First-principles data

## Ge in Fd-3m, recoiling Ge atom, bonded to 4 Ge, 144-atom cell at 0 K, kicked about 3° off [110], 37° from pointing at a bonded neighbour, on a line that passes 0.2 Å from the Ge atom 4.0 Å ahead, one trajectory after a recoil of 32.6 eV
r2SCAN molecular dynamics results
E_pot(t = 6.09 fs) − E_pot(perfect crystal): 1.90 eV
E_pot(t = 8.6 fs) − E_pot(perfect crystal): 3.73 eV
E_pot(t = 12.54 fs) − E_pot(perfect crystal): 6.80 eV
E_pot(t = 18.22 fs) − E_pot(perfect crystal): 7.27 eV
E_pot(t = 27.14 fs) − E_pot(perfect crystal): 7.87 eV
E_pot(t = 39.27 fs) − E_pot(perfect crystal): 11.61 eV

## Si3N4, recoiling N atom, β-Si3N4 structure, on a threefold axis, bonded to 3 Si, 182-atom cell at 0 K, kicked about 3° off [0001], 87° from pointing at a bonded neighbour, on a line that passes 0.1 Å from the N atom 2.9 Å ahead, one trajectory after a recoil of 17.2 eV
r2SCAN molecular dynamics results
E_pot(t = 26.35 fs) − E_pot(perfect crystal): 12.17 eV
E_pot(t = 38.47 fs) − E_pot(perfect crystal): 14.29 eV
E_pot(t = 57.77 fs) − E_pot(perfect crystal): 14.68 eV
E_pot(t = 88.42 fs) − E_pot(perfect crystal): 13.18 eV
E_pot(t = 131.01 fs) − E_pot(perfect crystal): 13.68 eV
E_pot(t = 195.22 fs) − E_pot(perfect crystal): 13.13 eV

## cubic carborundum (SiC) in F-43m, C primary knock-on atom (PKA), 29.7 eV PKA bonded to 4 Si, 184-atom supercell, 0 K, recoil along [-0.08 -1 -0.75], 33° from the direction to a bonded neighbor, impact parameter 0.5 Å relative to the C atom 3.0 Å ahead, single trajectory
r2SCAN molecular dynamics results
E_pot(t = 2.58 fs) − E_pot(perfect crystal): 4.56 eV
E_pot(t = 3.63 fs) − E_pot(perfect crystal): 8.77 eV
E_pot(t = 4.73 fs) − E_pot(perfect crystal): 12.13 eV
E_pot(t = 7.28 fs) − E_pot(perfect crystal): 9.90 eV
E_pot(t = 10.84 fs) − E_pot(perfect crystal): 11.60 eV
E_pot(t = 16.28 fs) − E_pot(perfect crystal): 18.35 eV

## cubic carbon (C) in Fd-3m, C primary knock-on atom (PKA), E_PKA = 39.1 eV, one run, T = 0 K, 184 atoms, CN = 4 (C), initial velocity along [-1 -0.52 -0.09], 43° off the PKA→bonded neighbor vector, impact parameter b = 0.8 Å to C 2.4 Å ahead
PBEsol on r2SCAN geometries results
remark: not checked against measurements
maximum potential energy along the trajectory relative to the perfect crystal: 31.84 eV

## cubic magnesium monoxide (MgO) in Fm-3m, Mg primary knock-on atom (PKA), E_PKA = 61.6 eV, one run, T = 0 K, 184 atoms, CN = 6 (O), initial velocity along [0.39 -0.47 -1], 32° off the PKA→bonded neighbor vector, impact parameter b = 1.1 Å to O 1.8 Å ahead
r2SCAN molecular dynamics results
E_pot(t = 386.31 fs) − E_pot(perfect crystal): 20.49 eV
E_pot(t = 576.9 fs) − E_pot(perfect crystal): 14.12 eV

## cubic elemental silicon (Si) in Fd-3m, Si primary knock-on atom (PKA), E_PKA = 17.2 eV, single run, coordination 4 Si, 144-atom box, 0 K, recoil angle ≈3° to [210] and 38° to a PKA-to-neighbor bond vector, impact parameter b = 1.4 Å for Si 3.6 Å ahead
HSE06 on r2SCAN geometries results
remark: not checked against measurements
maximum potential energy along the trajectory relative to the perfect crystal: 15.15 eV

## hexagonal aluminium nitride (AlN) in P63mc, N primary knock-on atom (PKA), wurtzite-type, 192-atom supercell at 0 K, one trajectory, recoil atom 4-fold coordinated by Al, launched with 22.6 eV along [0.45 -1 0.55 0.56], 32° from head-on with a bonding partner, Al atom 1.6 Å along the launch line and 1.0 Å off it
PBEsol on r2SCAN geometries results
remark: not checked against measurements
maximum potential energy along the trajectory relative to the perfect crystal: 17.56 eV

## cubic SiGe in F-43m, Ge primary knock-on atom (PKA), 24.8 eV PKA bonded to 4 Si, 144-atom supercell, 0 K, recoil along [0.75 0.4 1], 54° from the direction to a bonded neighbor, impact parameter 1.3 Å relative to the Ge atom 3.7 Å ahead, single trajectory
r2SCAN molecular dynamics results
E_pot(t = 668.17 fs) − E_pot(perfect crystal): 12.83 eV

## Al2O3, recoiling Al atom, corundum structure, bonded to 6 O, 190-atom cell at 0 K, kicked about 3° off [0001], 46° from pointing at a bonded neighbour, on a line that passes 0.1 Å from the Al atom 2.6 Å ahead, one trajectory after a recoil of 27.1 eV
HSE06 on r2SCAN geometries results
remark: not checked against measurements
maximum potential energy along the trajectory relative to the perfect crystal: 17.01 eV

## Si2N2O, recoiling O atom, sinoite structure, axes c < b < a, bonded to 2 Si, 200-atom cell at 0 K, kicked along [0.31 -1 -0.4], 80° from pointing at a bonded neighbour, on a line that passes 0.8 Å from the N atom 4.1 Å ahead, one trajectory after a recoil of 13.1 eV
r2SCAN meta-GGA results
remark: not checked against measurements
maximum potential energy along the trajectory relative to the perfect crystal: 11.26 eV

## hafnium dioxide (HfO2), O primary knock-on atom (PKA), monoclinic baddeleyite structure, axes a < b < c, β = 99°, bonded to 3 Hf, 192-atom cell at 0 K, kicked about 3° off the line of one of its bonds, towards that neighbour, 3° from pointing at a bonded neighbour, 68° from the c axis, on a line that passes 0.1 Å from the Hf atom 2.0 Å ahead, one trajectory after a recoil of 35.7 eV
r2SCAN meta-GGA results
remark: not checked against measurements; the pseudopotentials are a few % off in the closest collision
maximum potential energy along the trajectory relative to the perfect crystal: 32.86 eV

## cubic gallium monoarsenide (GaAs) in F-43m, As primary knock-on atom (PKA), 144-atom simulation box at 0 K, one trajectory at recoil energy 27.1 eV, 4 bonded Ga neighbours, knock-on direction tilted approx. 3° from [110] and 33° from the direction towards one of them, As atom 4.0 Å forward along the recoil axis and 0.2 Å off it
HSE06 on r2SCAN geometries results
remark: not checked against measurements
maximum potential energy along the trajectory relative to the perfect crystal: 20.67 eV